Ag2CdSiTeSe3 [Cm], (010) slab / r2SCAN+rVV10 (remark: on (010), with the saddle 0.62 eV below the gas) / activation barrier E_a for dissociating gaseous H2S on the surface with the exchange-correlation functional employed: 0.00 eV
AgCdGaTe3 [C222_1], (310) slab / r2SCAN+rVV10 (remark: on (310), with the saddle 0.49 eV below the gas) / activation barrier E_a for dissociating gaseous H2S on the surface with the exchange-correlation functional employed: 0.00 eV
Ag2CdGeTeS3 [Cm], (010) slab / r2SCAN+rVV10 (remark: on (010), with the saddle 0.64 eV below the gas) / activation barrier E_a for dissociating gaseous H2S on the surface with the exchange-correlation functional employed: 0.00 eV